A two-dimensional (2D) nanosheet of CuTeSeCl in P2$_{1}$/c (thickness of 2 layers) was studied in HSE06+D3, where its valence band maximum below the vacuum level equals 6.07 eV.
Within PET-OMat-S (machine-learned potential), vanadium-site iron in magnesium vanadium rhodium boride (Mg$_{2}$VRh$_{5}$B$_{2}$) in P4/mbm (1 in every 4 substituted) is found to have an energy of substitution of 0.27 eV.
Boron-site nitrogen (next to 1 B and 2 C) in YB$_{2}$C in Pbam (1 in every 16 substituted) was studied in BEEF-vdW (remark: doubtful: it includes the strain energy of another functional's geometry), where its energy of substitution equals 1.77 eV.
Within optB88-vdW, the (11$\bar{2}$0) facet of WCo intermetallic in R$\bar{3}$m (slab thickness = 6.7 Å) is found to have a DOS near E$_{F}$ (about ±0.2 eV) of 1.312 states/eV per atom, a spin polarization near E$_{F}$ of -13.05 % and a maximum local spin moment of 0.889 Bohr magnetons.
ordered Zr$_{5}$Mo$_{0.5}$W$_{0.5}$ in P$\bar{1}$ was studied in PBEsol, where its enthalpy of formation equals 0.03 eV/atom.
When Ba5Ta4O15 (P-3m1) is measured, the band gap is 3.9 eV (layered perovskite type, powder). Within HSE06, Ba5Ta4O15 in P-3m1 is found to have a calculated widest band gap in the vicinity of the Fermi level of 4.652 eV and a calculated E$_{gap}$ (HOMO-LUMO) of 4.652 eV.
MgPdAu6 in I4/mmm was studied in PBEsol, where its DOS near E$_{F}$ (about ±0.2 eV) equals 0.302 states/eV per atom, its Voigt–Reuss–Hill shear modulus equals 30.17 GPa, its Young's modulus (Voigt–Reuss–Hill average) equals 85.10 GPa, its C$_{11}$ equals 185.8 GPa, its C$_{12}$ equals 147.3 GPa and its C$_{13}$ equals 143.0 GPa.
Within r²SCAN, Sn substituting for Ti in D019 Ti3In in P63/mmc (1 in 18) is found to have a unit cell dimension a of 5.946 Å, a lattice constant c of 4.792 Å, an avg. dopant–NN distance (12 neighbors) of 2.982 Å and a change in average atomic volume of 1.218 %.